[PBE0-D3(BJ)] gas-phase reaction Ni(CO)3(SMe2) → Ni(CO)2(SMe2) + CO: R(Ni-C_LG) in the reactant, LG = leaving group = 1.782 Å, summed Wiberg-Mayer bond order to the departing ligand = 0.69, k_rel (relaxed force constant) of the bond undergoing dissociation = 248 N/m, total Bader charge of the departing ligand in the reactant complex = -0.19 e, non-ZPE-corrected dissociation energy to fragments in their unrelaxed geometries = 183 kJ/mol